Simulation summary

compound, case, method, remark, result
a-InGaZnO (In:Ga:Zn = 1:4:1), "Ga atom (bonded to 4 O; 3.54 Å from the defect) at an O vacancy with one H 2.6 Å away (charge -1; as H on metal; the missing O was bonded to 1 In and 2 Ga; the metals nearest to the vacant site are Ga at 1.4 Å, In at 1.9 Å, Ga at 2.1 Å, Zn at 3.1 Å and Ga at 3.4 Å)", DFT-r2SCAN, "such values missed their lab check; a learned potential made the glass; metals trap two of the electrons, and in HSE06 such forms are almost never as stable as charge +1", NQCC C_Q for Ga-71 -18.3 MHz; quadrupole asymmetry parameter η 0.42
a-InGaO (In:Ga = 1:2), "Ga atom (bonded to 4 O; 2.70 Å from the defect) at interstitial H (charge +1; as a hydroxyl; nearest metals Ga at 2.5 Å, In at 2.6 Å, Ga at 2.7 Å, Ga at 2.8 Å and In at 3.2 Å)", DFT-r2SCAN, such values missed their lab check; a learned potential made the glass, NQCC C_Q for Ga-71 12.5 MHz; quadrupole asymmetry parameter η 0.52
a-GaZnO (Ga:Zn = 5:1), "Ga atom (bonded to 4 O; 3.31 Å from the defect) at interstitial H (charge -1; as H on metal; nearest metals Ga at 1.7 Å, Zn at 1.7 Å, Ga at 3.0 Å, Ga at 3.1 Å and Ga at 3.2 Å)", DFT-r2SCAN, such values missed their lab check; a learned potential made the glass; usually not the lowest form at this charge; includes a lasting rearrangement of the glass, NQCC C_Q for Ga-71 -18.2 MHz; quadrupole asymmetry parameter η 0.64
amorphous Ga-Zn oxide (Ga:Zn = 2:1), "Ga atom (neighbours O at 1.84, 1.86 and 1.86 Å; H at 1.66 Å; nearest metal Zn at 2.73 Å; 1.66 Å from the defect) at an O vacancy holding one H (charge +1; as H on metal; the missing O was bonded to 3 Ga; nearest metals Ga at 1.8 Å, Ga at 1.9 Å, Ga at 2.9 Å, Ga at 3.5 Å and Zn at 3.5 Å)", DFT-r2SCAN, such values missed their lab check; a learned potential made the glass, NQCC C_Q for Ga-71 -9.5 MHz; quadrupole asymmetry parameter η 0.70
a-InGaO (In:Ga = 1:5), "Ga atom (bonded to 4 O; 3.25 Å from the defect) at interstitial H (charge -1; as H on metal; nearest metals Ga at 1.5 Å, Ga at 2.2 Å, Ga at 2.6 Å, Ga at 3.2 Å and Ga at 3.3 Å)", LAK on r2SCAN geometries, such values missed their lab check; a learned potential made the glass; usually not the lowest form at this charge, NQCC C_Q for Ga-71 21.8 MHz
a-InGaZnO (In:Ga:Zn = 2:3:1), "Ga atom (bonded to 4 O; 2.68 Å from the defect) at an O vacancy holding one H (charge +1; as H on metal; the missing O was bonded to 3 In and 1 Ga; nearest metals In at 2.3 Å, In at 2.4 Å, Ga at 2.4 Å, In at 2.5 Å and Ga at 2.8 Å)", HSE06 on r2SCAN geometries, such values missed their lab check; a learned potential made the glass, NQCC C_Q for Ga-71 -17.5 MHz
amorphous Ga2O3, "Ga atom (bonded to 6 O; 3.92 Å from the defect) at interstitial H (charge -1; as a hydroxyl; nearest metals Ga at 2.4 Å, Ga at 2.5 Å, Ga at 2.6 Å, Ga at 2.6 Å and Ga at 2.9 Å)", DFT-r2SCAN, such values missed their lab check; a learned potential made the glass; metals trap two of the electrons; includes a lasting rearrangement of the glass, NQCC C_Q for Ga-71 -25.3 MHz; quadrupole asymmetry parameter η 0.49
a-GaZnO (Ga:Zn = 1:1), "Ga atom (bonded to 4 O; 3.87 Å from the defect) at an O vacancy holding two H (charge 0; as two H on metals; the missing O was bonded to 2 Ga and 1 Zn; nearest metals Ga at 1.8 Å, Zn at 2.0 Å, Zn at 3.0 Å, Zn at 3.1 Å and Ga at 3.2 Å)", LAK on r2SCAN geometries, such values missed their lab check; a learned potential made the glass; includes a lasting rearrangement of the glass, NQCC C_Q for Ga-71 12.9 MHz